First-principles data

With GW (G₀W₀@r2SCAN), we obtain for a substitutional arsenic impurity at the phosphorus site (next to 4 Ga) in Ga7InP8 (I-4m2) (substituted fraction x = 1/16) a calculated widest gap near the Fermi level of 2.152 eV and a calculated gap between filled and empty levels of 2.152 eV.
Calculations on SnTl2F2Cl4 (C2/m) with PBEsol0 yield a calculated widest gap near the Fermi level of 4.675 eV and a calculated gap between filled and empty levels of 4.675 eV.
With HSE, we obtain for a substitutional nitrogen impurity at the carbon site in H3Sn2PCO3Cl2 (P-1) (substituted fraction x = 1/4) a calculated widest gap near the Fermi level of 2.881 eV and a calculated gap between filled and empty levels of 0.000 eV.
Calculations on a neutral vacancy on the oxygen sublattice (site 3 of 3) in CoBaS2O8 (C2/m) (36-atom simulation cell) with r2SCANh yield a calculated widest gap near the Fermi level of 3.350 eV, a calculated gap between filled and empty levels of 3.350 eV, a net spin moment of the cell of 9 μB and a largest spin moment on one atom of 2.702 μB.